Simulation summary

rev-vdW-DF2 run on ZrSe₃ (P2₁/m) finished: enthalpy of formation = -1.1 eV/atom
r2SCAN+rVV10 run on HfZr2CN2 (I4/mmm) (remark: doubtful: it includes the strain energy of another functional's geometry) finished: enthalpy of formation = -1.8 eV/atom
HSE06 run on Al₃IrRu₂Sc₃ (P6̄2m) (remark: doubtful: it includes the strain energy of another functional's geometry) finished: enthalpy of formation = -0.8 eV/atom
PBEsol run on Zn₇Ru₉Sb₈ (Fm3̄m) finished: enthalpy of formation = -0.2 eV/atom
HSE06 run on RbCs₂I₃ (Immm) finished: enthalpy of formation = -1.7 eV/atom
PET-OMat-S (machine-learned potential) run on Al₂Te₅ (I4/m) finished: enthalpy of formation = -0.3 eV/atom
HSE06 run on Pd4Cu3Ga2 (P-3m1) (remark: doubtful: it includes the strain energy of another functional's geometry) finished: enthalpy of formation = -0.6 eV/atom
r2SCAN+SOC run on HfZr3N4 (P4/mmm) (remark: doubtful: it includes the strain energy of another functional's geometry) finished: enthalpy of formation = -1.9 eV/atom
r2SCAN run on Zn₆S₂SeTe₃ (Cm) finished: enthalpy of formation = -0.7 eV/atom
LDA run on SnPdSe₄ (C2/m), 2D sheet, 1 layer (remark: doubtful: it includes the strain energy of another functional's geometry) finished: enthalpy of formation = -0.2 eV/atom
r2SCAN run on MgFeF4 (C2/c) finished: enthalpy of formation = -3.0 eV/atom
r2SCAN run on Zr₄Ti₃HfO₄ (P3m1) finished: enthalpy of formation = -1.9 eV/atom
PET-MAD-S 1.6 (machine-learned potential) run on ordered In₀.₅Ga₀.₅As (P4̄m2) finished: enthalpy of formation = -0.4 eV/atom
SOGGA run on InGa3AsSb3 (R3m) (remark: doubtful: it includes the strain energy of another functional's geometry) finished: enthalpy of formation = -0.1 eV/atom
PBEsol run on InCdRbIBr₅ (P1) finished: enthalpy of formation = -1.2 eV/atom
MACE-MPA-0 (machine-learned potential) run on In₂Sc₃Mg (P4/mmm) finished: enthalpy of formation = -0.3 eV/atom
optB88-vdW run on ReWSeS₃, 2D sheet finished: enthalpy of formation = -0.6 eV/atom
r2SCAN run on HfRhSi (Pnma) finished: enthalpy of formation = -1.1 eV/atom
r2SCAN run on Pd2Au3CuSn6 (P-3m1) finished: enthalpy of formation = -0.2 eV/atom
r2SCAN+D3(BJ) run on Hf3TaS2Te6 (P2/m) finished: enthalpy of formation = -1.0 eV/atom
r2SCAN+SOC run on V4AuSiC2 (P-6m2) (remark: doubtful: it includes the strain energy of another functional's geometry) finished: enthalpy of formation = -0.5 eV/atom
r2SCAN run on Nb₂Ru₃Cu₃ (P3̄m1) finished: enthalpy of formation = -0.1 eV/atom
r2SCAN+SOC run on GaPtLa₂ (P2₁/m) (remark: doubtful: it includes the strain energy of another functional's geometry) finished: enthalpy of formation = -0.9 eV/atom
PET-OMAD-S (machine-learned potential) run on Zr2ZnN (Cmcm) finished: enthalpy of formation = -1.2 eV/atom